Simulation summary

orthorhombic V<sub>3</sub>GeN (Cmcm, no. 63), spin-unpolarized | r2SCAN meta-GGA | density: 6.78 g/cm³ | cohesive energy: 5.34 eV/atom | states at Fermi level: 0.737 per eV per atom
monoclinic Sc<sub>2</sub>HfN<sub>3</sub> (C2/m, no. 12) | r2SCAN meta-GGA | mean surface energy of the equilibrium shape: 1.527 J/m² | flatness of the equilibrium shape: 1 | elongation of the equilibrium shape: 1 | sphericity of the equilibrium shape: 0.81 | formation energy of a 5 nm particle: -2.004 eV per atom
cubic Cu<sub>2</sub>HfIn (Fm-3m, no. 225), (111) slab | r2SCAN meta-GGA | surface energy: 1.69 J/m²
tetragonal YZrGe (I4/mmm, no. 139) | r2SCAN meta-GGA | bulk modulus: 80 GPa